DFT results

| crystal | system | method | remark | result |
|---|---|---|---|---|
| SiCl adsorbate on the silicon-terminated (111) face of TiSi2 in the C54 structure | - | r2SCAN+rVV10//rev-vdW-DF2 | the same calculation in rev-vdW-DF2 missed its lab check | formation energy (gas-phase references: SiH4, HCl, H2) -0.91 eV |
| cyclic adsorbate cyclo[CH2CHCHCHCHCH] on a W(110) slab | - | r2SCAN+rVV10//rev-vdW-DF2 | the same calculation in rev-vdW-DF2 missed its lab check | formation energy w.r.t. CH4(g) + H2(g) 4.34 eV |
| SiI2N(C(CH3)(NCH3))(CH3) on CoSi(100) with mixed Co–Si termination | - | rev-vdW-DF2 | this method missed its lab check | ΔEf (references: CH4(g), NH3(g), SiH4(g), HI(g), H2(g)) -0.42 eV |
| Mo(110) with adsorbed SiHF | - | r2SCAN+rVV10//rev-vdW-DF2 | the same calculation in rev-vdW-DF2 missed its lab check | formation energy (gas-phase references: HF, SiH4, H2) -3.16 eV |
| Cu(111) with adsorbed CH3C(N)CH2O | - | r2SCAN+rVV10//rev-vdW-DF2 | the same calculation in rev-vdW-DF2 missed its lab check | energy of formation from CH4(g), NH3(g), H2O(g) and H2(g) 3.88 eV |
| one added water molecule (whole or as two hydroxyls) in amorphous Ga-Zn oxide (Ga:Zn = 1:2) | at a site beside a void where it rests at charge 0 as two hydroxyls, with O bonded to Ga at 1.92 Å, Zn at 2.13 Å, Zn at 2.16 Å, and O bonded to Ga at 1.86 Å, Zn at 2.16 Å, Fermi level at the conduction band minimum, against water vapour | HISS | a learned potential made the glass; not checked against measurements, and a related check on crystals missed; without dispersion; one site in one model | defect formation energy E^f[X^q] for q = 0 -0.78 eV |
| O interstitial in amorphous InGaZnO4 | at a site where it rests at charge 0 as a peroxide ion, with O bonded to In at 2.15 Å, Ga at 2.20 Å, In at 2.30 Å, and O bonded to Ga at 1.95 Å, Zn at 2.13 Å, Fermi level at the conduction band minimum, against ½O2 | hybrid DFT (HSE06) | a learned potential made the glass; not checked against measurements, and a related check on crystals missed; a single hole may be bound too weakly; one site in one model; includes a lasting rearrangement of the glass | defect formation energy E^f[X^q] for q = -1 0.94 eV |
| Mo(C6H6) adsorbed on Si-terminated tetragonal MoSi2(112) precovered with 9.7 Si per nm² | 1.24 nm² cell | RPBE//rev-vdW-DF2 | the same calculation in rev-vdW-DF2 missed its lab check on clean surfaces; the surface itself rearranges; the layer rearranges into a lower form than its reference; the layer has a lower arrangement that the search missed | E_f [reference phases: Mo(s), CH4(g), H2(g)] 6.51 eV; change in adsorption energy relative to the clean surface (positive = weaker binding) 0.44 eV |
| interstitial oxygen in amorphous indium gallium zinc oxide (In:Ga:Zn = 1:2:1) | at a site where it rests at charge 0 as a peroxide ion, with O bonded to Zn at 2.04 Å, Zn at 2.04 Å, Zn at 2.05 Å, and O bonded to Ga at 2.01 Å, In at 2.20 Å, Fermi level at the conduction band minimum, against ½O2 | HISS | a learned potential made the glass; not checked against measurements, and a related check on crystals missed; one site in one model; includes a lasting rearrangement of the glass | defect formation energy E^f[X^q] for q = -2 -2.59 eV |
| N2 molecule at an interstitial site in amorphous InGaZnO with an In:Ga:Zn ratio of 3:1:2 | averaged over sites adjacent to voids, EF at the CBM, relative to N2 gas | HSE06 (relaxed in HSE06) | a learned potential made the glass; not checked against measurements; without dispersion | defect formation energy E^f[X^q] for q = 0 1.42 eV |
| CCC* on Al/Sc-terminated Al3Sc(111) | - | RPBE//rev-vdW-DF2 | the same calculation in rev-vdW-DF2 missed its lab check | formation energy w.r.t. CH4(g) + H2(g) 5.90 eV |
| AlH2Cp adsorbed on Al/Ni-terminated NiAl(110) | - | rev-vdW-DF2 | this method missed its lab check; some starts fell apart, so it may be short-lived | formation energy (against AlH2Cp(g)) -2.07 eV; E_f [reference phases: Al(s), CH4(g), H2(g)] 4.51 eV |